Simulation summary

Crystal & Symmetry & Functional & Calculated density [g/cc] & Energy relative to competing phases [meV/atom] & Cohesive energy [eV atom⁻¹] \\
\hline
HfZrO4 & C2/m & r2SCAN & 6.29 & 86 & 7.59 \\
CdZn$_{4}$Be$_{3}$Se$_{8}$ & P1 & r2SCAN & 5.06 & 34 & 3.25 \\
Mg$_{4}$Zn$_{3}$O$_{7}$ & P6$_{3}$ & r2SCAN & 4.07 & 61 & 4.56 \\
Mg16GeTe18 & P3 & r²SCAN+rVV10 & 3.89 & 26 & 3.14 \\